When palladium at an interstitial site (Pd_i) in hexagonal GeO2 is calculated with r2SCAN with HSE06 band edges (remark: a lower state may be missing; less sure for a partly filled d or f shell; a charge may not be stable; the host's gap may be too narrow), the (0/−1) acceptor level above the valence band is 5.04 eV, the (0/−1) acceptor level below the conduction band is 0.45 eV, the (−1/−2) double acceptor level above the valence band is 5.24 eV and the (−1/−2) double acceptor level below the conduction band is 0.24 eV.
We ran DFT (r2SCAN) on scandium diffusing by the vacancy mechanism in ZrN in Fm-3m, no. 225 (substitutional on the Zr site, paired with a Zr vacancy, chemical potentials limited by the elemental phases or spontaneous vacancy formation, competing compounds neglected) (remark: this method missed its lab check; diffusion in real samples may be far faster) and found that its activation energy for diffusion including vacancy formation in the zirconium-rich limit is 6.64 eV and its activation energy for diffusion including vacancy formation in the nitrogen-rich limit is 4.42 eV.
We ran hybrid DFT (HSE06) on a defect pair of yttrium-site hafnium and yttrium-site calcium (Hf_Y–Ca_Y) in cubic Y2O3 in Ia-3, no. 206 (charge +1, spin 1/2, on the Y site with 6 O at a mean 2.28 Å and the Y site with 6 O at a mean 2.28 Å, about C1 symmetry, nucleus: O with 3 Y at 2.24 to 2.29 Å and 1 Ca at 2.35 Å, 2.95 Å from the atom with the most spin) and found that its Np↑ − Np↓ in the atom's PAW sphere is 0.023 electrons.
We ran r2SCAN ΔSCF on r2SCAN+rVV10 geometries on a surface Ru atom (bonded to H, O and 9 Ru; 1.2 Å below the adsorbate-free surface's top heavy atom; one of 2 alike) beside reacted SiH2(NEt2)2 (split into C8H20N2Si (on O and Ru) and 2 × H (on Ru)) on (2×2)-O_hcp/Ru(0001) at θ_O = 0.25 (coverage 0.57 × 10¹⁴ cm⁻²) (remark: its lab check passed, but had no case like this; other products may be lower) and found that its Ru 3d5/2 binding energy (referenced to the Fermi level, calibrated to one measured line) is 280.02 eV, its Ru 3d5/2 CLS relative to the substrate component is 0.02 eV, its initial-state term of ΔEB(Ru 3d5/2) relative to the substrate line is 0.04 eV and its final-state term of ΔEB(Ru 3d5/2) relative to the substrate peak is -0.02 eV.
When a defect pair of lithium at an interstitial site and hafnium-site titanium (Li_i–Ti_Hf) in monoclinic HfO2 in P2_1/c, no. 14 (charge -1, spin 1, about C1 symmetry, nucleus: O with 3 Hf at 2.09 to 2.21 Å and 1 Ti at 2.16 Å, 2.16 Å from the atom with the most spin) is calculated with r2SCAN on HSE06 geometries (remark: in a test radical the isotropic part was over 25% off the all-electron value), the ¹⁷O isotropic hyperfine coupling constant is -1.13 MHz and the anisotropic ¹⁷O hyperfine coupling constant b (A∥ = a + 2b) is -1.67 MHz.
We ran r2SCAN ΔSCF on a Zn atom (with a share of the trapped electrons; neighbours O at 1.95, 2.04 and 2.34 Å; nearest metal Ga at 2.41 Å; 2.73 Å from the defect) at interstitial H (charge -1; as a hydroxyl; nearest metals Zn at 2.2 Å, Ga at 2.5 Å, Zn at 2.5 Å, Zn at 2.7 Å and Ga at 3.0 Å) in amorphous Ga-Zn-O with Ga:Zn = 1:1 (remark: not checked against measurements; a learned potential made the glass; metals trap two of the electrons; without the cell's charged background, about 0.2 eV higher per unit of positive charge) and found that its Zn 2p core-level binding energy shift relative to the Zn average in the defect-free film is -0.24 eV.
We ran optB86b-vdW on r2SCAN geometries on niobium diffusing by the vacancy mechanism in W2C in P-31m, no. 162 (on the W sublattice, in a pair with one W vacancy) (remark: not checked against measurements) and found that its solute–vacancy binding energy (positive = attractive) is 0.03 eV.
When the reaction Si-O + H2O → Si-OH + H-O of one molecule with one Si-O bond in TiSi2O6 glass (one bond chosen as representative, 1.61 Å long, coordination 4 O at the attacked Si and 2 Si at the leaving O, angle at that O 134°) is calculated with r2SCAN+rVV10 (remark: a learned potential made the glass), the computed HOMO–LUMO gap at Γ of the initial molecule-free cell is 3.67 eV and the computed zone-centre energy gap of the cell before the neighbouring molecule reacts is 3.75 eV.
When the ligand transfer F* + AlCl(CH3)2 → CH3* + AlFCl(CH3), which hands CH3 to a top In atom (originally bonded to 3 O and 3 F; already with 2 CH3 in place of as many F; already 2.7 Å from its original site) on F-covered bixbyite In2O3(111) with 3.4 F atoms per nm² (lateral cell area of 1.78 nm²) is calculated with HSE06-D3(BJ)//r2SCAN+rVV10 (remark: not checked against measurements; the reagent may bind far more strongly at the surface's O), the adsorption energy before reaction (negative if bound) is -2.66 eV.
We ran rev-vdW-DF2 on cyclo[CH2CH2CH2CH2CH]* → cyclo[CH2CH2CH2CHCH]* + H* on Ir(100) and found that its C-H separation at the saddle point for the dissociating bond is 1.47 angstrom, its modulus of the imaginary harmonic frequency of the transition structure on a rigid slab is 770 1/cm, its Bader charge on the adsorbate in the transition state (net) is 0.02 e and its E_ZPE(TS) − E_ZPE(IS) is -0.08 eV.
We ran PBEsol on HSE06 geometries on gallium-site mercury (Hg_Ga) in GaN (charge +1, spin 1, about Cs symmetry, nucleus: Ga with 4 N at 1.93 to 1.94 Å, 1.94 Å from the atom with the most spin, mean of 2 alike) (remark: the isotropic part lacks core polarization) and found that its isotropic hyperfine parameter a(⁶⁹Ga) is -27.1 MHz and its Ga-69 dipolar hyperfine constant A_dip (A∥ = A_iso + 2A_dip) is 0.83 MHz.
When a lone Mo adatom on the Mn-alloyed Cu(111) surface, with Mn in 25% of top-layer sites is calculated with RPBE (remark: not checked against measurements; functionals disagree on its spin; the added element's arrangement is assumed), the surface migration energy by the hopping mechanism, easiest direction is 0.576 eV and the energy barrier for the exchange mechanism with a surface atom is 1.075 eV.
We ran rev-vdW-DF2 on the Langmuir–Hinshelwood step cyclo[CH2CHCHCHCHCHCHCH](a) + O(a) → cyclo[CCHCH2CHCHCHCHCH](a) + OH(a) over Rh(100) and found that its C-H separation at the saddle point for the dissociating bond is 1.47 angstrom, its r(H···O) of the newly forming bond in the transition structure is 1.14 angstrom, its modulus of the imaginary harmonic frequency of the transition structure on a rigid slab is 940 1/cm, its Bader charge on the adsorbate in the transition state (net) is -0.84 e and its E_ZPE(TS) − E_ZPE(IS) is -0.16 eV.
When Ge(100)-(2×1) with one H on each dimer atom and adsorbed Si2Cl6 (0.78 intact molecules per nm²) is calculated with r2SCAN+rVV10, the minimum non-bonding separation of adsorbate Si from surface H is 2.61 angstrom, the maximum adsorption-induced Si–Si bond length change is 0.034 angstrom and the largest Δr(Si–Cl) upon adsorption is 0.009 angstrom.
We ran DFT (r2SCAN) on an O atom (bonded to 3 Ga; 2.77 Å from the defect) at an O vacancy holding one H (charge -1; as H on metal; the missing O was bonded to 2 Ga and 2 Zn; nearest metals Ga at 1.6 Å, Zn at 1.7 Å, Zn at 2.0 Å, Ga at 2.5 Å and Zn at 3.4 Å) in amorphous InGaZnO4 (cooled at 3 K/ps) (remark: such values missed their lab check; a learned potential made the glass; it may ionize in a larger cell; metals trap two of the electrons, and in HSE06 such forms are almost never as stable as charge +1) and found that its ¹⁷O quadrupole coupling constant (C_Q) is 6.19 MHz and its electric-field-gradient (EFG) asymmetry η is 0.20.
When cobalt at an interstitial site (Co_i) in cubic Sc2O3 is calculated with DD-RSH-CAM (remark: a lower state may be missing; less sure for a partly filled d or f shell; the host's gap may be too wide; this method missed its lab check), the (+3/+2) triple donor level above the valence band is 1.18 eV, the (+3/+2) triple donor level below the conduction band is 6.10 eV, the (+2/+1) double donor level above the valence band is 4.59 eV and the (+2/+1) double donor level below the conduction band is 2.69 eV.
When potassium at an interstitial site (K_i) in YAG (Y3Al5O12) in Ia-3d, no. 230 is calculated with DFT (r2SCAN) (remark: a lower state may be missing), the number of unpaired electrons (q = +1) is 0.0 and the number of unpaired electrons (q = 0) is 1.
When antipolar orthorhombic (Pbca) Hf0.5Zr0.5O2 with Y on 12.5% of the cation sites and W on 6.25% of the cation sites (stress-free, one quasi-random Hf13Zr13Y4W2O64 cell) is calculated with r2SCAN+rVV10, the effective coordination of W atoms is 6.1, the mean bond length around W is 1.961 angstrom, the effective coordination of O atoms is 3.3 and the mean bond length around O is 2.129 angstrom.
We ran B3LYP-D4/C-PCM with no outer waters on aqueous [WO2F3(OH)]³⁻ (distorted octahedral, doublet) and found that its largest harmonic vibrational wave number ν̃ is 3770 1/cm.
When the scission of the Si-N bond of Si(NHSiH3)(OH)2-NHSiH3 (a Si3N4 model cluster) by H2PO4⁻ in aqueous solution (3 additional explicit H₂O, etchant at 1 mol L⁻¹, associative reaction path) is calculated with ωB97M-V/SMD//B3LYP-D4 (remark: this method missed its lab check; the change with temperature is unreliable; ωB97M-V's Si-N barriers are far below those from measured etch rates), the ΔG‡ at 80 °C (maximum rise in G from the reactants or any prior minimum) is 67.9 kJ mol⁻¹, the log10 of the pseudo-first-order Eyring rate constant per bond in s⁻¹ at 80 °C and 1 mol/L etchant is 2.8, the ΔG‡ at 160 °C (maximum rise in G from the reactants or any prior minimum) is 85.4 kJ mol⁻¹ and the log10 of the pseudo-first-order Eyring rate constant per bond in s⁻¹ at 160 °C and 1 mol/L etchant is 2.7.
When a Cl atom (bonded to Si; accepting an H bond from O) of intact adsorbed SiH2Cl2 on surface-hydroxylated anatase TiO2(001) (4.7 OH_t/nm²) (coverage 0.78 × 10¹⁴ cm⁻²) is calculated with HSE06 ΔSCF on r2SCAN+rVV10 geometries (remark: not checked against measurements; the real surface's full reconstruction is left out; partly dissociated, with a bond stretched by over 18%), the Cl 2p3/2 BE shift (reference: Cl attached to Si in SiH2Cl2 vapor) is -1.02 eV.
We ran r2SCAN+rVV10 on the reaction O-Zr(C5H5)(NMe2)(OH)* + H2O → O-Zr(C5H5)(OH)2* + HNMe2 (co-reactant's ligand exchange; following O-H* + ZrCp(NMe2)3 → O-Zr(C5H5)(NMe2)2* + HNMe2 and then O-Zr(C5H5)(NMe2)2* + H2O → O-Zr(C5H5)(NMe2)(OH)* + HNMe2; the grafted Zr is bonded to one O of the surface) on (101) surface of α-cristobalite SiO2 with 4.9 Q³ silanols per nm² (periodic cell with a 1.63 nm² cross section) and found that its outward dipole moment change Δμ per cell after the reaction step, relative to the surface before it, excluding any gas-phase product is -0.10 e Å.
When NH3/Ni2Al3(10-11) (Al-terminated) is calculated with RPBE//rev-vdW-DF2 (remark: the same calculation in rev-vdW-DF2 missed its lab check on binding energies), the G_ads (harmonic), 10 Pa, 200 °C is 0.35 eV, the G_ads (harmonic), 10 Pa, 300 °C is 0.56 eV and the G_ads (harmonic), 10 Pa, 400 °C is 0.78 eV.
When a defect pair of lithium at an interstitial site and a vacancy (Li_i–V_Si) in Si (charge +1, spin 1, about C3v symmetry, nucleus: Si with 4 Si at 2.36 Å, 5.82 Å from the atom with the most spin, mean of 3 alike) is calculated with DD-PBE0 on HSE06 geometries (remark: the isotropic part lacks core polarization), the isotropic ²⁹Si hyperfine parameter A_iso is -4.00 MHz and the axial component b of the ²⁹Si hyperfine tensor (A∥ = a + 2b) is -0.86 MHz.
We ran a collision-limit estimate on ωB97M(2)//PBE0-D3(BJ) on the gas-phase reaction Hf(OMe)3(OEt) → Hf(OMe)3 + OEt (remark: not checked against measurements) and found that its log₁₀ of the upper-bound high-pressure-limit rate coefficient in s⁻¹ at 200 °C is -33.8, its log₁₀ of the upper-bound high-pressure-limit rate coefficient in s⁻¹ at 300 °C is -24.3 and its log₁₀ of the upper-bound high-pressure-limit rate coefficient in s⁻¹ at 400 °C is -17.6.
We ran r2SCAN+rVV10 on the band of the Hf-O stretch of O bonded to Hf and three La (mixed with the La-O stretch of O bonded to Hf and three La; one mode per cell) at the reacting site before the step O-H* + O-HfCl3* → (O)2HfCl2* + HCl (earlier: HfCl4 binds at O-H and loses Cl as HCl) on hydroxylated (0001) surface of hexagonal La2O3 with 10.0 OH groups per square nanometer (lateral cell size 1.2 nm²) (remark: such values missed their lab check in r2SCAN+rVV10; one of several forms of this termination) and found that its harm. freq. is 650 1/cm and its harmonic frequency with H replaced by D is 666 1/cm.
When monoclinic (P21/c) ZrO2 with Ga on 6.25% of the cation sites and compensating vacancies on 1.56% of the O sites (clamped to the polar phase's (001) plane at -3% biaxial strain, in its own lowest orientation, one quasi-random Zr30Ga2O63 cell) is calculated with r2SCAN+rVV10, the average AIM (Bader) charge of O is -1.33 e.
When a 6-atom Fe cluster on the bare TaC(100) surface (putative global minimum, unreacted with the surface) is calculated with RPBE (remark: the same calculation in r2SCAN+rVV10 missed its lab check; a larger cell may hold a lower, longer shape), the −E_form per atom of the adsorbed cluster, relative to isolated adatoms (positive = stable) is 0.80 eV, the detachment energy of one atom to an isolated adatom is 0.74 eV, the formation energy per atom with respect to bulk metal is 0.86 eV, the binding energy per atom relative to free atoms (positive = bound) is 3.41 eV, the binding energy relative to separate adsorbed clusters of 4 and 2 atoms (positive if bound) is 0.77 eV and the binding energy relative to separate adsorbed clusters of 3 and 3 atoms (positive if bound) is 1.28 eV.
When a defect pair of copper at an interstitial site and aluminum-site magnesium (Cu_i–Mg_Al) in sapphire (Al2O3) (charge +1, spin 1/2, about C1 symmetry, nucleus: O with 3 Al at 1.87 to 2.08 Å, 1 Cu at 1.94 Å and 1 Mg at 2.08 Å, 1.94 Å from the atom with the most spin) is calculated with hybrid DFT (HSE06), the ¹⁷O HFC principal value Aii (lowest in magnitude) is -19.3 MHz, the ¹⁷O principal hyperfine coupling constant (middle by magnitude) is -19.3 MHz, the ¹⁷O HFC principal value Aii (greatest in magnitude) is -64.7 MHz and the core-polarization contribution to the ¹⁷O isotropic hyperfine coupling constant is 11.6 MHz.
We ran HSE06 + one-dimensional multiphonon theory on a defect pair of a missing arsenic atom and antisite gallium on the arsenic sublattice (V_As–Ga_As) in GaAs (total magnetic moment 0 μB for q = +1 and 1 μB for q = 0, metastable configuration at q = 0) (remark: from an extrapolated curve; other routes probably dominate; such values missed their lab check badly, and real capture can be far faster) and found that its direct non-radiative multiphonon capture cross-section for electrons at 300 K, defect initially in charge state +1 is 6e-15 cm², its direct non-radiative multiphonon capture cross-section for electrons at 150 K, defect initially in charge state +1 is 1.2e-14 cm², its direct non-radiative multiphonon capture cross-section for electrons at 450 K, defect initially in charge state +1 is 3.8e-15 cm², its direct multiphonon rate coefficient for electron capture at T = 300 K into the defect with initial charge q = +1 is 2.9e-07 cm³/s and its activation energy of the electron capture cross-section near 300 K, charge state +1 is -0.03 eV.
We ran DD-PBE0 on HSE06 geometries on a defect pair of substitutional magnesium and substitutional aluminum (Mg_C–Al_C) in diamond (C) (charge 0, spin 1/2, about Cs symmetry, nucleus: C with 3 C at 1.50 to 1.53 Å and 1 Al at 1.93 Å, with the most spin, mean of 2 alike) and found that its isotropic ¹³C hyperfine coupling constant is 61.7 MHz, its anisotropic ¹³C HFC A_aniso (A∥ = A_iso + 2A_aniso) is 27.2 MHz and its Voronoi spin population of the atom is 0.229 electrons.
When interstitial Mo in 4H-SiC in P63mc (4H polytype, charge +2, spin 1, about Cs symmetry, nucleus: C with 4 Si at 1.85 to 1.89 Å, 4.02 Å from the atom with the most spin, mean of 2 alike) is calculated with hybrid DFT (HSE06) (remark: the ground state is unsure), the ¹³C hyperfine tensor eigenvalue with the smallest absolute value is 4.97 MHz, the ¹³C hyperfine principal value A2 (intermediate in magnitude) is 5.08 MHz, the largest-magnitude principal component of the carbon-13 HFC tensor is 8.12 MHz and the core-polarization correction to the ¹³C Fermi-contact hyperfine coupling is -0.83 MHz.